Simulation summary

formula; case; functional; remark; Ir-C distance in the transition state (breaking bond) [Å]; magnitude of the transition state's imaginary frequency (rigid slab) [cm-1]; net Bader charge on the adsorbate in the transition state [e]; zero-point correction to the forward barrier [eV]
the reaction IrO(chd)* → IrO* + chd* on Ir(211); chd: 1,3-cyclohexadiene; rev-vdW-DF2; DFT didn't follow the whole path; 2.30; 130; -0.38; -0.02